First-principles data

otherwise hydrogen-terminated Si(111) surface, gain peak (mostly the Si-H stretch of SiH bonded to three Si) in the infrared difference spectrum (after less before, reacting groups only, field normal to the surface, 20 cm-1 line width) of the step PH3(g) → PH2* + H* (at two neighbouring top atoms (bare Si and bare Si)), cell covering 1.2 square nanometres by r2SCAN+rVV10 (remark: the product may have lower forms) -> harmonic vibrational wavenumber ν̃ 2150 1/cm
β-Si$_3$N$_4$(0001) with NH$_2$ and NH coverages of 6.0 and 6.0 nm⁻², band of the bend of NH bonded to Hf and Si (one mode per cell) at the reacting site after the step N-H* + Hf(NEtMe)4 → N-Hf(NEtMe)3* + HNEtMe, cell covering 1.5 square nanometres by rev-vdW-DF2 (remark: such values missed their lab check in r2SCAN+rVV10; the product may have lower forms) -> harmonic vibrational wavenumber ν̃ 958 1/cm
hydroxyl-terminated α-Al$_2$O$_3$(0001) (15.3 μ-OH/nm²), band of the symmetric C-H stretch of CH3 bonded to Si (2 modes per cell) at the reacting site after the step O-H* + SiMe2(NMe2)2 → O-SiMe2(NMe2)* + HNMe2, cell covering 1.4 square nanometres by PBEsol (remark: such values missed their lab check in r2SCAN+rVV10; the product may have lower forms) -> harmonic band position averaged over modes with intensities as weights 2940 1/cm
amorphous SiO2 with 4.1 OH per nm², band of the O-H stretch of hydrogen-bonded OH bonded to Si (the lower in wavenumber of 2 such; one mode per cell) at the reacting site before the step O-H* + O-SiCl3* → (O)2SiCl2* + HCl (earlier: SiCl4 binds at O-H and loses Cl as HCl), 1.5 nm² cell by PBEsol (remark: such values missed their lab check in r2SCAN+rVV10; one small patch, and a learned potential made the glass) -> harmonic vibrational wavenumber ν̃ 3228 1/cm